Calculations on Co4SnSe8 in F-43m (at 300 K) with r2SCAN yield a frequency below which heat is carried (50%) of 45 cm-1 and a frequency below which heat is carried (90%) of 78 cm-1. With r2SCAN, we obtain for Na<sub>2</sub>SrV<sub>4</sub>O<sub>12</sub> in P4/nbm (at 300 K) a frequency below which heat is carried (50%) of 54 cm-1 and a frequency below which heat is carried (90%) of 243 cm-1. Calculations on InPO<sub>4</sub> in I4<sub>1</sub>/amd (at 300 K) with r2SCAN yield a frequency below which heat is carried (50%) of 91 cm-1 and a frequency below which heat is carried (90%) of 209 cm-1. Calculations on MgCoCr<sub>4</sub>O<sub>8</sub> in F-43m (at 300 K) with r²SCAN+U yield a frequency below which heat is carried (50%) of 85 cm-1 and a frequency below which heat is carried (90%) of 166 cm-1. Calculations on chalcopyrite ZnSiAs2 in I-42d (at 300 K) with r2SCAN yield a frequency below which heat is carried (50%) of 50 cm-1 and a frequency below which heat is carried (90%) of 116 cm-1. Calculations on CuGeON in Pmc21 (at 300 K) with r2SCAN yield a frequency below which heat is carried (50%) of 68 cm-1 and a frequency below which heat is carried (90%) of 199 cm-1. With r2SCAN, we obtain for Nb<sub>3</sub>Se<sub>4</sub> in P6<sub>3</sub>/m (at 600 K) a frequency below which heat is carried (50%) of 55 cm-1 and a frequency below which heat is carried (90%) of 133 cm-1. With r2SCAN, we obtain for Nd2Fe2O3Se2 in I4/mmm (at 300 K) a frequency below which heat is carried (50%) of 85 cm-1 and a frequency below which heat is carried (90%) of 393 cm-1. Calculations on Ba2CuScO4 in P4/mmm (at 300 K) with r2SCAN yield a frequency below which heat is carried (50%) of 64 cm-1 and a frequency below which heat is carried (90%) of 345 cm-1. With r²SCAN+U, we obtain for CaV(CO<sub>3</sub>)<sub>2</sub> in R-3 (at 300 K) a frequency below which heat is carried (50%) of 84 cm-1 and a frequency below which heat is carried (90%) of 202 cm-1. Calculations on half-Heusler ZrNiGe (at 300 K) with r2SCAN yield a frequency below which heat is carried (50%) of 113 cm-1 and a frequency below which heat is carried (90%) of 198 cm-1. Calculations on Hf2SeS3 in P-3m1 (at 600 K) with r²SCAN+rVV10 yield a frequency below which heat is carried (50%) of 33 cm-1 and a frequency below which heat is carried (90%) of 102 cm-1. Calculations on BaSbBr in P2<sub>1</sub>/m (at 300 K) with r²SCAN+rVV10 yield a frequency below which heat is carried (50%) of 55 cm-1 and a frequency below which heat is carried (90%) of 99 cm-1. With r²SCAN+rVV10, we obtain for CuAsO<sub>4</sub> in C2/m (at 600 K) a frequency below which heat is carried (50%) of 122 cm-1 and a frequency below which heat is carried (90%) of 304 cm-1. With r2SCAN, we obtain for antiperovskite Sc<sub>3</sub>InN (at 600 K) a frequency below which heat is carried (50%) of 96 cm-1 and a frequency below which heat is carried (90%) of 212 cm-1. Calculations on trigonal Rb<sub>2</sub>GeF<sub>6</sub> (at 300 K) with r2SCAN yield a frequency below which heat is carried (50%) of 54 cm-1 and a frequency below which heat is carried (90%) of 339 cm-1. With r2SCAN, we obtain for HgZnS<sub>2</sub> in Pna2<sub>1</sub> (at 300 K) a frequency below which heat is carried (50%) of 26 cm-1 and a frequency below which heat is carried (90%) of 115 cm-1. With r2SCAN, we obtain for Zr<sub>2</sub>ON<sub>2</sub> in I4/mmm (at 600 K) a frequency below which heat is carried (50%) of 66 cm-1 and a frequency below which heat is carried (90%) of 404 cm-1. With r2SCAN, we obtain for CaZnZr2N4 in Cmcm (at 300 K) a frequency below which heat is carried (50%) of 106 cm-1 and a frequency below which heat is carried (90%) of 341 cm-1. With r2SCAN, we obtain for YWN<sub>3</sub> in Ama2 (at 600 K) a frequency below which heat is carried (50%) of 60 cm-1 and a frequency below which heat is carried (90%) of 216 cm-1. With r²SCAN+rVV10, we obtain for SrCaZnSbP in Cmc2<sub>1</sub> (at 300 K) a frequency below which heat is carried (50%) of 39 cm-1 and a frequency below which heat is carried (90%) of 126 cm-1. Calculations on RbEu<sub>2</sub>Br<sub>5</sub> in I4/mcm (at 300 K) with r²SCAN+rVV10 yield a frequency below which heat is carried (50%) of 32 cm-1 and a frequency below which heat is carried (90%) of 76 cm-1. Calculations on SrSiO<sub>3</sub> in Pna2<sub>1</sub> (at 600 K) with r2SCAN yield a frequency below which heat is carried (50%) of 52 cm-1 and a frequency below which heat is carried (90%) of 474 cm-1. With r2SCAN, we obtain for MgMnVS4 in Imm2 (at 300 K) a frequency below which heat is carried (50%) of 51 cm-1 and a frequency below which heat is carried (90%) of 134 cm-1. With r²SCAN+rVV10, we obtain for Sr3BiN in Pm-3m (at 600 K) a frequency below which heat is carried (50%) of 65 cm-1 and a frequency below which heat is carried (90%) of 293 cm-1. Calculations on RbNdS<sub>2</sub> in R-3m (at 300 K) with r²SCAN+rVV10 yield a frequency below which heat is carried (50%) of 53 cm-1 and a frequency below which heat is carried (90%) of 107 cm-1. Calculations on Mn<sub>3</sub>TiS<sub>6</sub> in R3 (at 600 K) with r2SCAN yield a frequency below which heat is carried (50%) of 58 cm-1 and a frequency below which heat is carried (90%) of 142 cm-1. With r2SCAN, we obtain for Cs<sub>4</sub>CaMg<sub>3</sub>F<sub>12</sub> in R-3m (at 600 K) a frequency below which heat is carried (50%) of 40 cm-1 and a frequency below which heat is carried (90%) of 224 cm-1. With r²SCAN+rVV10, we obtain for Ca<sub>3</sub>SnTe<sub>4</sub> in P4/mmm (at 300 K) a frequency below which heat is carried (50%) of 55 cm-1 and a frequency below which heat is carried (90%) of 95 cm-1. With r2SCAN, we obtain for MgTe<sub>6</sub>O<sub>13</sub> in R-3 (at 300 K) a frequency below which heat is carried (50%) of 33 cm-1 and a frequency below which heat is carried (90%) of 117 cm-1. With r2SCAN, we obtain for Mg<sub>2</sub>TiSnO<sub>6</sub> in R3 (at 300 K) a frequency below which heat is carried (50%) of 81 cm-1 and a frequency below which heat is carried (90%) of 188 cm-1. With r2SCAN, we obtain for Mg<sub>2</sub>MnN<sub>2</sub> in C2/m (at 300 K) a frequency below which heat is carried (50%) of 83 cm-1 and a frequency below which heat is carried (90%) of 238 cm-1.